First-principles data

When an O atom (neighbours Ga at 1.82 Å (which has 4 O), Ga at 1.84 Å (4 O), Zn at 2.05 Å (6 O); 2.88 Å from the defect) at an O vacancy (charge 0; the missing O was bonded to 2 Ga and 1 Zn; nearest metals Ga at 1.1 Å, Zn at 2.1 Å, Ga at 2.8 Å, Ga at 3.0 Å and Ga at 3.2 Å) in glassy InGaZnO4 (1 eV broadening, energies calibrated against the measured ZnO peak) is calculated with r2SCAN with half a core hole (remark: such values missed their lab check; a learned potential made the glass), the O K-edge XANES onset energy at σ = 0.25 Mb is 532.37 eV, the E_centroid (O K-edge XAS, 528–548 eV) is 539.20 eV, the position of the 1st of 3 absorption peaks at the O K edge is 533.7 eV, the position of the 2nd of 3 oxygen K-edge absorption peaks is 536.8 eV and the O K-edge XANES peak position (peak 3 of 3) is 541.6 eV.